DFT results

According to HSE06 ΔSCF on r²SCAN geometries, F on O's site next to a vacancy of Si in α-quartz SiO2 [P3221] (charge +1, atom: F with 1 Si at 1.58 Å, part of the defect) (remark: such values missed their lab check, which had only other elements; an unsure alignment) has a F 1s XPS chemical shift vs. F on the O site (q = +1) of -3.59 eV.